Computed values

Task: estimate the hybrid DFT (HSE06) result for triclinic Ga₇RhTi₈O₂₈ [P1].
Answer: calculated band gap 2.9 eV

Q: What does DFT (r2SCAN) give for orthorhombic Lu₂Y₃Ge₅ [Cmcm]?
A: The mean energy of a set of vacancies is 1.76 eV.

Q: What does r2SCANh give for Zn4Be12PoSe15 [R3m]?
A: The net magnetic moment is 0.0 μB/atom.

Task: estimate the DFT (r2SCAN) result for the (011̄8) surface plane of rhombohedral YTa₃C₄ [R3̄m] (remark: on (01−18), N next to Y, H to C).
Answer: energy of NH3's fragments side by side in r2SCAN -1.45 eV